monoclinic HfO2(001) hydroxylated to 7.6 bridged OH groups/nm², O atom (bonded to N, and to Hf of the surface) of intact adsorbed N2O, coverage 0.95 per nm² by PBEsol ΔSCF on r2SCAN+rVV10 geometries (remark: its lab check passed, but had no case like this; less sure, as electrons probably drifted into a level that the hole pulls down) → BE(O 1s) relative to E_vac of the surface prior to adsorption (single-line experimental calibration) 540.87 eV, O 1s chemical shift referenced to the substrate's own O 1s line 5.46 eV
diamond cubic Si in Fd-3m, Sb on Si's site next to Te on Si's site, charge 0, spin 1/2, about C3v symmetry, nucleus: Te with 3 Si at 2.56 to 2.57 Å and 1 Sb at 3.25 Å, part of the defect, 2.56 Å from the atom with the most spin by PBEsol on HSE06 geometries (remark: the cell is far too small for this state; the isotropic part lacks core polarization; in a test radical the isotropic part was over 25% off the all-electron value) → ¹²⁵Te isotropic hyperfine parameter a -1407 MHz, anisotropic ¹²⁵Te hyperfine constant b (A∥ = a + 2b) -30.5 MHz
an α-In2Se3-type monolayer of AlGaSe2Te (Se-Al-Te-Ga-Se from the bottom), the polar form is the one with its fourfold metal below, in a form with sixfold metals and the middle anion off-centre, on its own relaxed lattice by LDA (remark: not checked against measurements; rough, as the gap is nearly or fully closed; the gap closes away from the polar form, so it's sensitive to the k-mesh; the polar form is unstable) → energy measured from that of the polar configuration -259.66 meV per 5-atom cell
SiO2, recoil event initiated on the silicon sublattice, α-quartz structure, bonded to 4 O, 180-atom cell at 0 K, kicked about 3° off [11-20], 56° from pointing at a bonded neighbour, on a line that passes 0.3 Å from the Si atom 4.9 Å ahead, one trajectory after a recoil of 35.7 eV by r2SCAN (remark: not checked against measurements) → highest potential energy of any trajectory frame, referenced to the ideal crystal 28.54 eV
the aqueous cleavage of the Sn-O bond of Sn(OH)3-OSn(OH)3 (a cluster model of SnO2) by H3PO4, 3 further explicit waters, etchant at 1 mol/L, a path on which the metal first binds the new group by ωB97M-V/C-PCM//B3LYP-D4 (remark: this method missed its lab check; the change with temperature is unreliable; the metal has fewer neighbors than in many solids, so may react far more easily than its film; the metal may hold too few waters; ωB97M-V's barriers on metals are below measured ones; forms with a further bridge, which can be much lower, were left out) → common logarithm of the transition-state theory (TST) rate per bond per second in 1 molar etchant at 160 °C 5.6
GB diffusion of Co in the Σ5 (310)[001] symmetric tilt GB of fcc Cu by RPBE (remark: the same calculation in r2SCAN missed its lab check) → E(substitutional Co) − E(most stable Co state there) 0.00 eV, energy of the Co–vacancy pair on the Cu lattice sites above the Co ground-state configuration there 0.58 eV, ΔE of the Co interstitial or interstitialcy vs. the most stable Co configuration there 0.28 eV
germanium (100) surface (2×1) whose dimers each carry one hydrogen atom and one OH group, with all the groups on the same side of the row, N atom (in N2, which has no bond to the surface; bonded to N; accepting an H bond from O; one of 2 alike) of reacted N2O (split into N2 (with no bond to the surface) and O (on Ge)), coverage 0.78 per nm² by HSE06 ΔSCF on r2SCAN+rVV10 geometries (remark: not checked against measurements; other products may be lower; less sure, as electrons probably drifted into a level that the hole pulls down; a charge-transfer final state, so the main line may lie higher) → BE(N 1s) − BE(N 1s, N bonded to N in N2O gas) -2.13 eV
Rh interstitial in a-As2Se3, charge +1, mean over cells by r2SCAN (remark: a learned potential made the glass) → atoms-in-molecules charge of Rh at the migration TS 0.15 e, N↑ − N↓ at the saddle point of migration 0.0 Bohr magnetons, shortest interatomic distance to Rh at the migration transition state 2.38 angstrom, elastic strain energy of the glass network at the migration transition state 1.46 eV
sinoite (Si2N2O), complex of silicon-site boron and nitrogen-site carbon (B_Si–C_N), in its lowest form at each charge by DD-r2SCAN (remark: the supercell may bias an open shell's anisotropy; not checked against measurements) → dE_f/dε_∥ ((001) biaxial strain, tension positive, charge state -1, EF = E_VBM) 46 meV/%, formation energy strain slope, uniaxial tension ∥ [100], q = -1, EF − E_VBM = 0 16 meV/%
one Sc atom on free-standing monolayer h-BN with a four-atom hole (one N and its three neighbours) whose 6 rim atoms each carry one H, where it lands by r2SCAN+rVV10 (remark: this method missed its lab check) → normal distance to the central plane of the 2D layer 2.52 angstrom
HfSiO4 in I41/amd, No. 141, complex of hafnium-site lanthanum and hafnium-site titanium (La_Hf–Ti_Hf), charge +1, spin 1, about C1 symmetry, nucleus: O with 1 Si at 1.65 Å and 1 Hf at 2.08 Å, 7.05 Å from the atom with the most spin by DD-PBE0 on HSE06 geometries → ¹⁷O A_iso -29.5 MHz, anisotropic part b of the ¹⁷O hyperfine interaction (A∥ = a_iso + 2b) -45.2 MHz, ¹⁷O NQCC -9.16 MHz, ∫(ρ↑ − ρ↓) dV over the atom's Voronoi cell 0.550 electrons
polar orthorhombic (Pca21) HfO2 with Y on 6.25% of the cation sites and compensating vacancies on 1.56% of the O sites, with the dopants filling adjacent cation planes in turn, normal to the polar phase's b axis, stress-free, Hf30Y2O63 cell by PBEsol → average clamped static dielectric constant 22.6, static k value along the long a-axis at fixed strain 20.0, clamped static relative permittivity along b 24.2, static dielectric constant along the polar c axis at fixed strain 23.7